First-principles data

Crystal & Symmetry & Case & Theory & Result \\
\hline
Ca₃SnSe₄ & P4/mmm, No. 123 & - & phonons at Γ and the response to a field (r²SCAN) & effective polar phonon frequency in energy units 19 meV \\
AgAlO₂ (silver aluminate) & P6₃/mmc, No. 194 & temperature: 300, carriers: electrons, doping: 19 & DFT-r2SCAN & effective polar phonon frequency in energy units 58 meV; input longitudinal modulus for the AMSET calculation 258 GPa \\
ZnIn₂SnO₆ & R3, No. 146 & temperature: 300, carriers: holes, doping: 19 & DFT-r2SCAN & effective polar phonon frequency in energy units 61 meV; input longitudinal modulus for the AMSET calculation 249 GPa \\
Bi₂OSe₂ & P4/nmm, No. 129 & temperature: 900, bands: hse06, carriers: holes, doping: 19 & phonons at Γ and the response to a field (r²SCAN+rVV10) & effective polar phonon frequency in energy units 21 meV \\
SrBiSe₂F & P2₁/m, No. 11 & temperature: 900, bands: hse06, carriers: electrons, doping: 19 & phonons at Γ and the response to a field (r²SCAN+rVV10) & effective polar phonon frequency in energy units 22 meV \\
CaCu2O4 & I41/a & temperature: 300, carriers: holes, doping: 19 & r²SCAN+U & effective polar phonon frequency in energy units 46 meV; input longitudinal modulus for the AMSET calculation 209 GPa \\
scheelite SrWO4 & I41/a & temperature: 900, carriers: electrons, doping: 19 & r²SCAN+U & effective polar phonon frequency in energy units 44 meV; input longitudinal modulus for the AMSET calculation 121 GPa \\
InTeS & P2₁/c, No. 14 & - & phonons at Γ and the response to a field (r²SCAN+rVV10) & effective polar phonon frequency in energy units 12 meV \\
BaP2 & P21/c & - & phonons at Γ and the response to a field (r²SCAN+rVV10) & effective polar phonon frequency in energy units 17 meV \\
sulvanite Cu₃NbTe₄ & - & temperature: 600, carriers: electrons, doping: 19 & DFT-r2SCAN & effective polar phonon frequency in energy units 17 meV; input longitudinal modulus for the AMSET calculation 65 GPa \\
Hg₂WO₄ (mercurous tungstate) & C2/c, No. 15 & temperature: 900, carriers: holes, doping: 19 & r²SCAN+U & effective polar phonon frequency in energy units 32 meV; input longitudinal modulus for the AMSET calculation 91 GPa \\
Ba₄Au₂O₇ & P2₁/c, No. 14 & - & phonons at Γ and the response to a field (r²SCAN+U) & effective polar phonon frequency in energy units 25 meV \\
CaInBr₃ & Cmcm, No. 63 & - & phonons at Γ and the response to a field (r²SCAN) & effective polar phonon frequency in energy units 14 meV \\
CaGeSe2 & R-3m & temperature: 900, bands: hse06, carriers: holes, doping: 19 & phonons at Γ and the response to a field (r²SCAN+rVV10) & effective polar phonon frequency in energy units 23 meV \\
SrSnBr₄ & C2/m, No. 12 & - & phonons at Γ and the response to a field (r²SCAN+rVV10) & effective polar phonon frequency in energy units 17 meV \\
Au₂InGaO₄ & P-3m1, No. 164 & temperature: 600, carriers: holes, doping: 19 & DFT-r2SCAN & effective polar phonon frequency in energy units 59 meV; input longitudinal modulus for the AMSET calculation 212 GPa \\
In2TeSe4 & C2/m & temperature: 300, bands: hse06, carriers: electrons, doping: 19 & phonons at Γ and the response to a field (r²SCAN+rVV10) & effective polar phonon frequency in energy units 20 meV \\